* gaseous W(OOH)Cl4: ωB97M-V//ωB97X-D3(BJ) multiplicity of the electronic ground state 2
* Zn₀.₆₇Mg₀.₃₃O (wurtzite), Ga content 4.17% of cation sites, compensating cation vacancies 2.08% of cation sites, stress-free, one quasi-random Zn29Mg16Ga2O48 cell, lowest unconstrained path found for polarization reversal in 48 formula units: r²SCAN+rVV10 V‡ per cation site 22.51 Å³, ratio of lattice constants c/a at the transition state 1.350, calculated VBM–CBM gap (at the transition state) 2.0 eV